Simulation summary

r2SCAN gives RuTcSc [Imma] a volume of 16.5 Å³/atom.